Calculated properties

Formula, Case, Theory, Remark, Result
clean (-111)-oriented monoclinic ZrO2 surface, "Cl atom (bonded to Si) of intact adsorbed SiH2Cl2, surface coverage 0.75 nm⁻²", r2SCAN ΔSCF on r2SCAN+rVV10 geometries, "not checked against measurements; at best metastable, as a reacted form is lower", core-level Cl 2p3/2 binding-energy shift (relative to Cl bonded to Si in gaseous SiH2Cl2) -3.10 eV; initial-state part of the Cl 2p3/2 shift (relative to Cl bonded to Si in gaseous SiH2Cl2) -1.59 eV; final-state (screening) part of the Cl 2p3/2 shift (relative to Cl bonded to Si in gaseous SiH2Cl2) -1.51 eV
H2O* → OH* + H* on Ru(10-15) with 2.4 Me-amd per nm², "1.69 nm² cell, Me-amd: N,N'-dimethylacetamidinate", optB88-vdW//rev-vdW-DF2, the same calculation in rev-vdW-DF2 missed its lab check on clean surfaces' barriers; the clean surface's cell may differ in width, "energy of the transition state less that on the clean surface, both relative to the gas 0.32 eV"
partially F-terminated AlN(0001) (three F to every four top Al atoms), "N atom (bonded to 2 C and Hf; one of 2 alike) of intact adsorbed Hf(NMe2)4, surface coverage 1.00 nm⁻²", r2SCAN+rVV10, "the slab has an unscreened polarization field; partly dissociated, with a bond stretched by over 18%; a bond of the surface opens", shortest bond length N-C 1.45 Å; longest bond length N-C 1.46 Å; bond length N-Hf 2.03 Å; height above the adsorbate-free surface's top heavy atom 2.7 Å
"Pt(MeCp)Me3 adsorbed on Si(111), with one Cl on each top Si atom", "molecular adsorbate, areal density 0.87 nm⁻²", rev-vdW-DF2//r2SCAN+rVV10, not checked against measurements, adsorption energy (negative if bound) -0.45 eV